First-principles data

PdCu2Au2 (C2/m)
functional: r2SCAN
remark: doubtful
E_mix (ref. PdCu₄ and PdAu₄, both I4/m): -18.18 meV per atom